DFT results

According to HISS, an arsenic substitutional on oxygen in monoclinic HfO2 (O site surrounded by 3 Hf atoms averaging 2.08 Å away, m_tot(q = +2) = 1 μB, m_tot(q = +1) = 0 μB, q = +1 not in its ground-state configuration) (remark: it has rearranged away from the named sites; one charge is never the lowest (negative U); the host also self-traps holes; such barriers missed their lab check, and real ones can be far lower) has a ΔE_b for hole capture, q = +1 (classical, from potential energy curves along the configuration coordinate) of 1.54 eV and a nonradiative hole capture barrier in the Marcus approximation, charge state +1 before capture of 1.33 eV.